| formula | space group | system | theory | result |
|---|---|---|---|---|
| Pd5TlAs | P4/mmm | neutral Tl-on-Pd antisite (12-fold site), 28-atom cell | r2SCAN meta-GGA | mean radial displacement of the defect's first coordination shell (positive outward) 0.045 Å; maximum host-atom displacement Δr_max 0.139 Å |
| IrCo2 intermetallic | C2/c | (001) surface, 8.3 Å slab | PET-OMat-S (machine-learned potential) | specific surface energy 2.1 J/m2 |